Simulation summary

transition-state theory on PBE0-D3(BJ) run on gas-phase reaction ZnMe(OEt) → ZnHMe + MeCHO (remark: not checked against measurements) finished: log10 of the high-pressure-limit rate constant in s⁻¹ at 200 °C = -2.2, log10 of the high-pressure-limit rate constant in s⁻¹ at 300 °C = 0.6, log10 of the high-pressure-limit rate constant in s⁻¹ at 400 °C = 2.6